Compound, System, Functional, Remark, Areal density of O(film)–Sr(electrode) contacts [per nm²], Shortest contact distance between film O and electrode Sr atoms [Å], "Average O–Sr contact length (O in the film, Sr in the electrode) [Å]", Areal density of Zr(film)–Sr(electrode) contacts [per nm²], Shortest contact distance between film Zr and electrode Sr atoms [Å], "Average Zr–Sr contact length (Zr in the film, Sr in the electrode) [Å]"
"shorted PbZr₀.₅Ti₀.₅O₃ FeCAP (P4mm phase, (001) orientation) with SrO-terminated SrVO₃(001) on both sides", "17 cation planes thick, ending in (Zr,Ti)O2, ordered alloy, cubic perovskite SrVO3 strained to fit the film, abrupt single-domain model, at the interface that the polarization points away from", r2SCAN+rVV10, not checked against measurements, 25.2, 2.60, 2.60, 12.6, 3.45, 3.45